Simulation summary

Task: estimate the r2SCAN+rVV10 result for a free-standing (111) film of 6 cation layers cut from monoclinic (P21/c) Hf0.5Zr0.5O2 (Hf and Zr in alternate planes, bare, doped with 2 Gd for Hf and 1 O vacancy per 49 Å² cell, dopants in the middle layers) (remark: not checked against measurements).
Answer: solution energy with chemical potentials set by bixbyite-type Gd<sub>2</sub>O<sub>3</sub> and m-HfO<sub>2</sub> 0.680 eV per Gd and magnitude of the doping-induced change in the vacuum-level step 0.25 eV